Computed values

1. triclinic RbPuSn2Br8 (space group P-1): r²SCAN+rVV10 dNN(Sn–Br) 2.70 Å, dNN(Pu–Br) 2.81 Å, dNN(Rb–Br) 3.26 Å